Simulation summary

PtV3Si4 (Pm, monoclinic) by DFT-PBEsol -> average nearest-neighbor distance at the 7-coordinate V site 2.513 Å